Compound; Space group; Case; Functional; Remark; Result
amorphous oxide with a metal composition of In:Ga:Zn = 2:1:1; -; Ga atom (bonded to 4 O at 1.82 to 1.88 Å), defect-free quenched configuration #7; r2SCAN with semicore states; "such values missed their lab check; a learned potential made the glass"; ⁷¹Ga quadrupolar coupling constant C_Q 11.9 MHz
CH₃C(O)CHC(CH₂)O on Si-terminated CoSi₂(111); -; -; optB88-vdW//rev-vdW-DF2; the same calculation in rev-vdW-DF2 missed its lab check; formation energy taking CH₄(g), H₂O(g) and H₂(g) as reference states 4.11 eV
gas-phase reaction MoOCl2 → MoOCl + Cl; -; -; r2SCAN-D4//PBE0-D3(BJ); -; reaction enthalpy at 298 K 434.0 kJ mol⁻¹
zero-bias MIM junction of FE Hf₀.₅Zr₀.₅O₂(001) (Pca2_1) with W(110) on both sides; -; 8 cation planes thick, ordered alloy, bcc W strained to fit the film, abrupt single-domain model, polarization counted from cubic fluorite, with 1 O added for each outermost cation at its top interface; RPBE on r2SCAN+rVV10 geometries; "not checked against measurements; such voltages were far off in lab checks, mostly with the wrong sign"; Vbi at D = 0 (top electron barrier minus bottom) 0.05 V
wurtzite GaN containing 8.33 at.% lutetium relative to total cations; -; (0001) film, in-plane biaxial strain +2%, a single quasi-random Ga₄₄Lu₄N₄₈ configuration, best (lowest) unconstrained path found for reversing P in 48 f.u.; HSE06 on r2SCAN+rVV10 geometries; not checked against measurements; polarisation switching barrier 91.1 meV per formula unit
gas-phase diatomic SbBr dissociating to Sb + Br; -; -; ωB97M-V//ωB97X-D3(BJ); not checked against measurements; bond strength (BDE, 0 K) 2.58 eV
low-k OSG Si-C scission by 2 HF (aqueous, cluster model Si(OSiH₃)₃-CH₃); -; microsolvated by 3 additional H2O, c(preassociated etchant) = 1 mol/L, associative path; PBE0-D3(BJ)/SMD//B3LYP-D4; "this method missed its lab check; the change with temperature is unreliable"; log10(k_Eyring/s⁻¹) per bond at 80 °C with 1 mol/L pre-associated etchant -15.5
a-InGaZnO₄ obtained at a quenching rate of 3 K ps⁻¹; -; "O atom (bonded to 1 In and 2 Ga; 2.84 Å from the defect) at an O vacancy (charge +2; the missing O was bonded to 2 In, 1 Ga and 1 Zn; nearest metals In at 2.0 Å, Zn at 2.1 Å, Ga at 2.3 Å, In at 2.8 Å and In at 2.8 Å)"; r2SCAN; "not checked against measurements; a learned potential made the glass; includes a lasting rearrangement of the glass; without the cell's charged background, about 0.2 eV higher per unit of positive charge; with the core hole its sign may differ"; "initial-state O 1s core-level shift (CLS) from the mean O binding energy in the defect-free film 0.47 eV; initial-state ΔBE(O 1s) vs. the same atom without the defect 0.33 eV"
IrH(PF₃)₃* fragmentation step giving IrH(PF₃)₂* + PF₃* on an Ir(111) slab; -; -; harmonic transition-state theory on optB88-vdW//rev-vdW-DF2; "the same calculation in rev-vdW-DF2 missed its lab check on barriers; the saddle is mainly another motion than the bond's breaking"; "log10 of the forward rate coefficient in s⁻¹ at 200 °C 11.9; log10 of the forward rate coefficient in s⁻¹ at 300 °C 11.9; log10 of the forward rate coefficient in s⁻¹ at 400 °C 12.0; base-10 logarithm of the per-site reverse rate constant in s⁻¹ at 300 °C and unit coverages 6.8"
ring opening of SiF₂O(SiH₂O), a cluster model of strained SiO₂, by HF₂⁻ in aqueous solution at the Si–O bond of SiF₂-O; -; 3 extra explicit H2O, [etchant] = 1 M, associative alternative to the lowest pathway found; r2SCAN-D4/SMD//B3LYP-D4; "this method missed its lab check; rough, as a constrained structure stands in for a saddle"; effective activation Gibbs energy at 25 °C (maximum rise above the lowest preceding minimum, reactants included) 28.9 kJ mol⁻¹
single tungsten adatom on a bare GaN(101̄0) surface; -; adsorption only, no surface reaction; HSE06+D3(BJ)//r2SCAN+rVV10; the same calculation in r2SCAN+rVV10 missed its lab check; single-atom adsorption strength relative to the gas-phase atom (higher = more strongly bound) 4.08 eV
the gas-phase dissociative ionization e⁻ + GeF2(NH2)2 → GeF2(NH2)⁺ + NH2 + 2 e⁻; -; -; PBE0-D3(BJ)//ωB97X-D3(BJ); not checked against measurements; thermochemical threshold Eth(0 K) 12.20 eV
the gas-phase reaction Cu(dmap) → Cu + dmap; -; dmap: 1-dimethylamino-2-propoxo; a collision-limit estimate on PBE0-D3(BJ); not checked against measurements; "upper bound on log10(k∞/s⁻¹) at 200 °C -12.4; upper bound on log10(k∞/s⁻¹) at 300 °C -7.2; upper bound on log10(k∞/s⁻¹) at 400 °C -3.6"
bixbyite In2O3; Ia-3; C on O's site next to N on O's site, in its lowest form at each charge; DD-r2SCAN; not checked against measurements; "min eig(Pij), elastic dipole tensor, q = +3, EF − E_VBM = 0 (positive for expansion) 12.6 eV; intermediate principal value of the elastic dipole tensor (positive = expansive) for charge state +3, Fermi level at the VBM 13.5 eV; largest eigenvalue of the defect force-dipole tensor at charge +3, with the Fermi level at the valence band edge (positive when the defect expands the lattice) 16.7 eV"
clean Cu(111); -; "reaction Cl* + SiMe3* → SiMe3Cl (ligand's removal by a reducing agent's fragment; following SiMe3Cl → SiMe3* + Cl*; the grafted Si is bonded to three Cu of the surface), surface cell area 0.88 nm²"; transition-state theory on r2SCAN+rVV10; not checked against measurements; "log10 of the rate constant in s⁻¹ at 100 °C -6.5; log10 of the rate constant in s⁻¹ at 200 °C -2.4; log10 of the rate constant in s⁻¹ at 300 °C 0.3; log10 of the rate constant in s⁻¹ at 400 °C 2.2"
electron-impact dissociative attachment of RhOCl gas forming RhCl and O⁻; -; -; B2GP-PLYP-D3(BJ)//ωB97X-D3(BJ); not checked against measurements; thermochemical threshold Eth(0 K) 2.67 eV